Hf7Ge3O20 (space group C2, no. 5), start: r²SCAN | G₀W₀@r2SCAN | minimum direct G0W0 band gap (r2SCAN starting point) 6.50 eV | minimum direct gap minus fundamental gap from G0W0 on top of r2SCAN 0.15 eV